## clean (10-10)-oriented GaN surface, surface Ga atom (bonded to 3 N, and to 2 F of the adsorbate; level with the adsorbate-free surface's top heavy atom) beside intact adsorbed MoF6, adsorbate coverage of 1.01 per nm²
PBEsol ΔSCF on r²SCAN+rVV10 geometries results
remark: its lab check passed, but had no case like this; its calibration, in a metal, may not carry over
Ga 2p3/2 core-level binding energy (CLBE, from the surface's pre-adsorption vacuum level, aligned to one measured peak): 1122.59 eV

## bare β-Ga2O3(010), surface Ga atom (bonded to 3 O, and to O of the adsorbate; 0.2 Å below the adsorbate-free surface's top heavy atom) beside intact adsorbed hexafluoroacetylacetone (enol), coverage 0.73 per nm²
HSE06 ΔSCF on r²SCAN+rVV10 geometries results
remark: its lab check passed, but had no case like this; the surface is metastable, as it has a lower form; its calibration, in a metal, may not carry over; at best metastable, as a reacted form is lower; a bond of the surface opens
Ga 2p3/2 core-level binding energy (CLBE, from the surface's pre-adsorption vacuum level, aligned to one measured peak): 1123.27 eV

## clean (110)-oriented GaAs surface, surface Ga atom (bonded to 3 As, and to N of the adsorbate; 0.4 Å below the adsorbate-free surface's top heavy atom) beside intact adsorbed HNMe2, adsorbate coverage of 0.74 per nm²
HSE06 ΔSCF on r²SCAN+rVV10 geometries results
remark: its lab check passed, but had no case like this; its calibration, in a metal, may not carry over
Ga 2p3/2 core-level binding energy (CLBE, from the surface's pre-adsorption vacuum level, aligned to one measured peak): 1121.90 eV

## chlorine-terminated (101) surface of α-cristobalite SiO2 with 4.9 Cl atoms/nm², Ga atom (in C2H6Ga; bonded to 2 C, and to Cl of the surface) of reacted GaMe3 (split into C2H6ClGa (with Cl from the slab, with no bond to the surface) and CH3 (on Si)), adsorbate coverage of 0.61 per nm²
HSE06 ΔSCF on r²SCAN+rVV10 geometries results
remark: its lab check passed, but had no case like this; its calibration, in a metal, may not carry over; other products may be lower
Ga 2p3/2 core-level binding energy (CLBE, from the surface's pre-adsorption vacuum level, aligned to one measured peak): 1123.48 eV

## amorphous InGaZnO4 bearing 6.9 OH groups per square nanometer, surface Ga atom (bonded to 4 O; 4.7 Å below the adsorbate-free surface's top heavy atom) beside the adsorbed product of the step O-H* + O-AlCl2* → (O)2AlCl* + HCl (earlier: AlCl3 monomer binds at O-H and loses Cl as HCl), adsorbate coverage of 0.86 per nm²
r²SCAN ΔSCF on r²SCAN+rVV10 geometries results
remark: its lab check passed, but had no case like this; one small patch, and a learned potential made the glass; the surface is metastable, as it has a lower form; its calibration, in a metal, may not carry over; the product may have lower forms
Ga 2p3/2 core-level binding energy (CLBE, from the surface's pre-adsorption vacuum level, aligned to one measured peak): 1121.51 eV

## clean (10-10)-oriented AlN surface, Ga atom (in C4H10Ga; bonded to 2 C, and to 2 N and Al of the surface) of reacted GaEt3 (split into C4H10Ga (on Al and N) and C2H5 (on Al)), adsorbate coverage of 1.08 per nm²
r²SCAN ΔSCF on r²SCAN+rVV10 geometries results
remark: its lab check passed, but had no case like this; its calibration, in a metal, may not carry over; other products may be lower
Ga 2p3/2 core-level binding energy (CLBE, from the surface's pre-adsorption vacuum level, aligned to one measured peak): 1122.09 eV

## adsorbate-free Co(0001), Ga atom (in ClGa; bonded to Cl, and to 3 Co of the surface) of reacted GaCl3 (split into ClGa (on Co) and 2 × Cl (on Co)), adsorbate coverage of 1.19 per nm²
r²SCAN ΔSCF on r²SCAN+rVV10 geometries results
remark: its lab check passed, but had no case like this; its calibration, in a metal, may not carry over; other products may be lower
Ga 2p3/2 binding energy (referenced to the Fermi level, calibrated to one measured line): 1116.67 eV